Computed values

strontium-doped Hf0.5Zr0.5O2 in the polar Pca2_1 phase, Sr on 6.25% of cation sites with compensating V_O on 3.12% of O sites, (001) film, in-plane biaxial strain 0%, a single quasi-random Hf15Zr15Sr2O62 configuration | GGA-PBEsol (remark: not checked against measurements) | mean static dielectric constant at fixed strain: 24.5 | ε_⊥ (static, normal to the film plane, fixed strain): 26.3 | average ion-clamped dielectric constant ε_∞: 5.19 | static dielectric tensor component ε_11 at fixed strain, with 1 along the long axis a: 22.0 | ε_22^S (static): 25.1 | static dielectric constant along the polar c axis at fixed strain: 26.3
Ni2Si (Pnma), interstitial C, lowest-energy site, C coordinated by 2 Si and 4 Ni, C from CH4 with H2 as by-product | r²SCAN (remark: not checked against measurements) | solution energy without ZPE correction: 4.15 eV | ZPE-corrected solution energy: 3.60 eV
otherwise H-saturated Si(001)(2×1) containing rebonded SB steps, reaction H2O(g) → OH* + H* (dissociative adsorption) at the two atoms of the upper terrace's last dimer (bare Si and bare Si), slab model with a 4.73 nm² lateral cell | HSE06-D3(BJ)//r2SCAN+rVV10 (remark: r2SCAN+rVV10 missed its lab check on barriers) | activation barrier relative to the adsorbed state: 0.22 eV | transition-state energy relative to the separated reactants: -0.40 eV | reverse activation energy: 2.16 eV
a free-standing (100) film of 6 cation layers cut from polar orthorhombic (Pca21) ZrO2, polar axis c, in-plane lattice relaxed, with areas as cut, bare | r2SCAN+rVV10 (remark: not checked against measurements; the film left that phase as it relaxed, and what it became depends on the search) | average bond length d_avg of surface O coordinated to 2 metal atoms: 1.99 Å | average net atomic charge (Bader) of surface oxygen with 2 cation neighbors: -1.24 e | average bond length d_avg of surface O coordinated to 4 metal atoms: 2.23 Å | average net atomic charge (Bader) of surface oxygen with 4 cation neighbors: -1.37 e
the product complex of the gas-phase silylation MoCp(CO)2(NO) + SiH4 → Mo(SiH3)(CO)2(NO) + CpH, singlet | ωB97X-D3(BJ) | separation of the hydrogen and carbon atoms between which the reaction forms a bond: 1.10 Å | Mayer bond index of the H-C bond that the reaction creates: 0.94
InGaZnO4 (P2/m), S on O's site, Ga and Zn ordered in rows, charge +1, spin 1/2, on the O site with 2 Ga and 2 Zn at a mean 2.03 Å, about Cs symmetry | DD-PBE0 on HSE06 geometries (remark: this charge is never the stable one) | N↑ − N↓ summed over all Ga atoms: -0.01 electrons | N↑ − N↓ summed over all In atoms: 0.00 electrons | N↑ − N↓ summed over all O atoms: 0.39 electrons | N↑ − N↓ summed over all S atoms: 0.57 electrons | N↑ − N↓ summed over all Zn atoms: 0.05 electrons
the aqueous cleavage of the Zr-N bond of Zr(OH)3-NH2 (a cluster model of the oxidised surface of a nitride of Zr) by HF2⁻, 3 further explicit waters, etchant at 1 mol/L, a path on which the metal first binds the new group | r2SCAN-D4/SMD//B3LYP-D4 (remark: this method missed its lab check; the metal has fewer neighbors than in many solids, so may react far more easily than its film; the metal may hold too few waters; ωB97M-V's barriers on metals are below measured ones) | overall free-energy barrier ΔG‡ (25 °C, largest climb from the reactants or any earlier minimum): 41.7 kJ mol⁻¹ | log10(k_Eyring/s⁻¹) per bond at 25 °C with 1 mol/L etchant: 5.5
BBB* → B2* + B* on Al/Sc-terminated Al3Sc(111) | optB88-vdW//rev-vdW-DF2 (remark: the same calculation in rev-vdW-DF2 missed its lab check; the surface itself rearranges) | E_a from the adsorbed reactant: 0.90 eV
Ir (Fm-3m), freestanding 4-nm-thick (111)-oriented thin film, [10-1] transport, 18 ML slab, 300 K | PBEsol on rescaled r2SCAN geometries (remark: not checked against measurements; a lower magnetic state may have been missed) | Sharvin conductance per unit width with E_F shifted by -0.2 eV: 89.6 G₀/nm | Sharvin conductance per unit width with E_F shifted by -0.1 eV: 90.9 G₀/nm | Sharvin conductance per unit width with E_F shifted by +0.1 eV: 89.5 G₀/nm | Sharvin conductance per unit width with E_F shifted by +0.2 eV: 90.3 G₀/nm
(101) surface of α-cristobalite SiO2 bearing 2.4 trimethylsiloxy and 2.4 OH groups per square nanometer, O atom (in O4Ru; bonded to Ru, and to Si of the surface) of reacted RuO4 (turned into CH3O4Ru (with CH3 from the slab, on Si)), adsorbate coverage of 0.61 per nm² | r2SCAN ΔSCF on r2SCAN+rVV10 geometries (remark: its lab check passed, but had no case like this; one of several forms of this termination; other products may be lower) | O 1s core ionization energy (relative to the vacuum level of the surface with no adsorbate, calibrated using one experimental peak): 536.44 eV | XPS chemical shift of O 1s from the substrate component: -0.82 eV | ΔBE_initial(O 1s) vs. substrate peak: 0.34 eV | O 1s final-state shift vs. the substrate line: -1.16 eV
a parallel bilayer of ZrSe2 on GaSe in AbbA AbC stacking, sites lettered from the bottom, anions in capitals, strained to a common lattice | optB86b-vdW (remark: not checked against measurements; sensitive to the choice of valence shells) | interlayer sliding energy relative to the AbbA BcA registry: 77.93 meV per unit cell | spacing of the atomic planes bounding the van der Waals gap: 3.694 Å
elementary step SiI3CH3* + * → CH3* + SiI3* on Mo(110) | optB88-vdW//rev-vdW-DF2 (remark: the same calculation in rev-vdW-DF2 missed its lab check; it probably has a faster way to split; only an estimate, as no saddle converged; a reactant or product has no intact minimum) | TS energy vs. gas-phase reactant: -1.13 eV
rocksalt MgO with 8 Mg replaced by Sr in a supercell of 16 formula units, single SQS, zero stress, space group P1, pseudocubic axes with a ≤ b ≤ c | GGA-PBEsol (remark: not checked against measurements) | unit-cell edge length a: 4.647 Å | b-axis length: 4.843 Å | cell parameter along the c axis: 5.007 Å | volume per formula unit: 28.15 Å^3 | maximum absolute deviation of the lattice angles α, β, γ from 90°: 1.5 deg
amorphous In-Ga-Zn oxide (In:Ga:Zn = 2:1:2), In atom (bonded to 6 O; to 7 O without the defect; 3.26 Å from the defect) at interstitial H (charge +1; as a hydroxyl; nearest metals Ga at 2.3 Å, Ga at 2.5 Å, Zn at 2.7 Å, Ga at 3.3 Å and In at 3.3 Å) | r²SCAN (remark: not checked against measurements; a learned potential made the glass; includes a lasting rearrangement of the glass; without the cell's charged background, about 0.2 eV higher per unit of positive charge; with the core hole its sign may differ) | initial-state In 1s core-level shift (CLS) from the mean In binding energy in the defect-free film: 0.14 eV | initial-state chemical shift of the In 1s XPS binding energy from the same atom's defect-free value: 0.16 eV
reaction NbCp(CO)4* → Nb(cyclo[CCHCHCHCH])(CO)4* + H* on Si-terminated NbSi2(10-12) precovered with 15.6 Nb per nm², slab area 2.05 × 10⁻¹⁴ cm² per cell | optB88-vdW//rev-vdW-DF2 (remark: the same calculation in rev-vdW-DF2 missed its lab check on clean surfaces' barriers; the surface itself rearranges; it may split as it lands; the barrier may be too high, as the path starts above the reactants' lowest state) | E_a from the adsorbed reactant: 2.08 eV
surface reaction Al(CH3)3Cl* + Ti(CH3)Cl2* ⟶ Ti(CH3)2Cl2* + Al(CH3)2Cl* on the Al-terminated Al3Ti(110) slab | harmonic transition-state theory on r2SCAN+rVV10//rev-vdW-DF2 (remark: the same calculation in rev-vdW-DF2 missed its lab check on barriers; may include the slab's own magnetism; the saddle is only one stage's, and another may be higher; DFT didn't follow the whole path) | log10(k_f/s⁻¹) at 200 °C, per site at unit coverages: 8.8 | log10(k_f/s⁻¹) at 300 °C, per site at unit coverages: 9.3 | log10(k_f/s⁻¹) at 400 °C, per site at unit coverages: 9.7
LiNbO3 (R3c), LiNbO3-type structure, in biaxial tension in (0001), equal strains in the plane, free along its normal | r²SCAN (remark: past the first instability in r2SCAN) | stiffness of the softest long-wavelength acoustic mode at 6% biaxial strain: -7.2 GPa | stiffness of the softest long-wavelength acoustic mode at 8% biaxial strain: -128.5 GPa
gaseous Ir(Me-amd)2⁺, singlet, cation of: bis(N,N'-dimethylacetamidinato)iridium | ωB97M-V//ωB97X-D3(BJ) (remark: a ground state's spin is unsure) | ΔE(singlet → triplet) excluding zero-point energy: 0.07 eV
isolated neutral S–Cl atom pair, lowest electronic state found, head-on collision, vs. center-of-mass energy | scalar-relativistic CCSD(T) (remark: not checked against measurements) | minimum interatomic separation R_min in a collision at 1000 eV: 0.4341 Å | minimum interatomic separation R_min in a collision at 3000 eV: 0.2704 Å
bare W(110), surface W atom (bonded to 10 W, and to C and Ru of the adsorbate; 0.1 Å above the adsorbate-free surface's top heavy atom) beside intact adsorbed Ru(EtCp)2, coverage 0.88 per nm² | r2SCAN ΔSCF on r2SCAN+rVV10 geometries (remark: its lab check passed, but had no case like this; partly dissociated, with a bond stretched by over 18%) | W 4f7/2 binding energy (referenced to the Fermi level, calibrated to one measured line): 31.34 eV | XPS chemical shift of W 4f7/2 from the substrate component: -0.05 eV | ΔBE_initial(W 4f7/2) vs. substrate peak: 0.04 eV | W 4f7/2 final-state shift vs. the substrate line: -0.09 eV
amorphous In-Ga oxide (In:Ga = 1:1), In atom (with a share of the trapped electrons; neighbours O at 2.08, 2.11 and 2.26 Å; nearest metal Ga at 2.65 Å; 3.22 Å from the defect) at interstitial H (charge -1; as a hydroxyl; nearest metals Ga at 2.5 Å, Ga at 2.5 Å, Ga at 2.5 Å, In at 2.5 Å and Ga at 3.1 Å) | r²SCAN (remark: not checked against measurements; a learned potential made the glass; metals trap two of the electrons, and in HSE06 such forms are almost never as stable as charge +1; includes a lasting rearrangement of the glass; without the cell's charged background, about 0.2 eV higher per unit of positive charge; with the core hole its sign may differ) | initial-state In 1s core-level shift (CLS) from the mean In binding energy in the defect-free film: 0.14 eV | initial-state chemical shift of the In 1s XPS binding energy from the same atom's defect-free value: 0.37 eV
the gas-phase protolysis SnCl2 + HCOOH → Sn(HCOO)Cl + HCl | ωB97X-D3(BJ) | Sn–O internuclear separation for the new bond in the first-listed product: 2.25 Å | MBO of the newly formed Sn–O bond in product 1: 0.93 | Sn Hirshfeld charge (first product): 0.50 e | newly formed H–Cl bond distance in product 2: 1.28 Å | Mayer bond index for the H-Cl bond formed in the second product: 0.99
an isolated pair of neutral Sb and Os atoms, lowest electronic state found, relative to the separate atoms | scalar-relativistic ωB97M-V (remark: not checked against measurements) | pair potential V(r) at r = 0.4 Å: 8419.8 eV | pair potential V(r) at r = 0.45 Å: 5839.4 eV | pair potential V(r) at r = 0.5 Å: 4185.0 eV | pair potential V(r) at r = 0.6 Å: 2305.5 eV | pair potential V(r) at r = 0.7 Å: 1323.4 eV | pair potential V(r) at r = 0.8 Å: 781.3 eV
an interstitial N2 molecule in amorphous In-Ga-Zn oxide (In:Ga:Zn = 1:4:1), at a site beside a void where it rests at charge 0 as an N2 molecule, with N bonded to no metal, and N bonded to no metal, Fermi level at the conduction band minimum, against N2 gas | r²SCAN (remark: a learned potential made the glass; not checked against measurements; without dispersion; one site in one model) | energy of formation for charge state 0: 1.25 eV